DFT results

Formula & Symmetry & Case & Method & Electronic density of states near the Fermi level (within about 0.4 eV) [states/eV per atom] \\
\hline
Mg6GaAl & P4/mmm & Pb substituting for Al, 1 in 4 & SCAN+rVV10 & 0.385 \\
Nb5Pt4Cu & P4/mmm & neutral Pt vacancy (site 1 of 2), 40-atom cell & DFT-PBEsol & 0.778 \\
Mg$_{4}$IrCu$_{3}$ & P4/mmm, no. 123 & neutral missing copper atom (site 1 of 3), 32-atom cell & vdW-DF-cx & 0.373 \\
BaZnGa & P-6m2, no. 187 & - & SCAN+rVV10 & 0.782 \\
beta-W & - & substitutional titanium impurity (14-fold site), 3.12% Ti & DFT-r2SCAN & 0.413 \\
FeB-type TiSi & Pnma & Pt substituting for Si, 1 in 16 & vdW-DF & 0.532 \\
BaScP$_{2}$O$_{8}$ & P-3m1, no. 164 & neutral lithium in an interstitial position, 36-atom cell & HSEsol & 0.507 \\
Hf$_{3}$AlN$_{2}$ & P6$_{3}$/mmc, no. 194 & - & DFT-PBEsol & 0.383 \\
TaSnS$_{4}$ & P2$_{1}$/m, no. 11 & - & HSE06+D3(BJ) & 0.187 \\
Ti$_{4}$TaRu$_{3}$Cu$_{2}$ & Cm, no. 8 & neutral antisite ruthenium on the titanium sublattice (site 3 of 4), 30-atom cell & DFT-HSE06 & 0.422 \\
Ti7VC4 & R3m & neutral C vacancy (next to 6 Ti), 24-atom cell & DFT-r2SCAN & 0.738 \\
Sc$_{3}$S$_{2}$ & R-3m, no. 166 & neutral argon in an interstitial position, 35-atom cell & DFT-r2SCAN & 0.612 \\
Pd$_{7}$Au$_{6}$Sn$_{3}$ & P4/mmm, no. 123 & neutral carbon in an interstitial position, 32-atom cell & DFT-HSE06 & 0.283 \\
TiNbGaC & P-6m2, no. 187 & neutral carbon self-interstitial, 32-atom cell & r2SCAN+SOC & 0.313 \\
WMo2C3 & P-62m & Ge substituting for C, 1 in 18 & HISS & 0.145 \\
ScNi6Ge4 & P-6m2 & Si substituting for Ge (9-fold site), 1 in 12 & DFT-PBEsol & 0.508 \\